Calculated properties

When the neutral Ge vacancy (site 2 of 2) in α-germanium nitride (28-atom cell) is calculated with DFT-PBE, the net spin moment of the cell is 4 μB and the largest spin moment on one atom is 0.316 μB.
When Bi substituting for Pb in Pb2ZrTiO6 (space group Pmm2) (12.5% Bi) is calculated with DFT-PBE (remark: doubtful: the moment doesn't fit the electron count, so bands are partly filled on this k-mesh), the net spin moment of the cell is 0.703 μB and the largest spin moment on one atom is 0.191 μB.